When magnesium niobate (MgNb2O6) (#113) is calculated with PBEsol (remark: doubtful), the electron effective mass is 1.26 m_e.

We ran GFN1-xTB (tight binding) on C3Ge3Si5Sn (#156) (-0.5% [0001] uniaxial strain) and found that its density of states within about 0.4 eV of the Fermi level is 0.094 states/eV per atom, its energy relative to the unstrained cell is 0.236 meV/atom and its uniaxial stress, positive in tension is -0.916 GPa.

We ran PBE on CuO (P42/mmc) (-2% uniaxial strain along [110]) and found that its density of states within about 0.2 eV of the Fermi level is 0.565 states/eV per atom, its mean Fermi velocity is 2.904 10⁵ m/s, its energy relative to the unstrained cell is 0.413 meV/atom and its uniaxial stress, positive in tension is -0.574 GPa.

When PbCdSeTe (R3m) (at 6 GPa) is calculated with PBE, the volume is 26.5 Å³/atom.

When CMnOSi (#8) (-1.5% equibiaxial strain in (001)) is calculated with PBE (remark: doubtful), the electron effective mass is 1.74 m_e.

When Sn3SiGe4 (R3) (-1% biaxial strain in the (0001) plane) is calculated with MACE-MPA-0 (machine-learned potential), the energy relative to the unstrained cell is 1.096 meV/atom and the mean in-plane stress, positive in tension is -0.695 GPa.

When Nb2CuAl (Pmmm) (+1% biaxial strain in the (001) plane) is calculated with PBEsol, the lowest optical phonon at the zone centre (negative if imaginary) is 105.5 cm⁻¹.

When Mo4Nb2NiW (#123) (+0.5% equibiaxial strain in (001)) is calculated with PBE, the strain normal to the (001) plane is -0.471 %.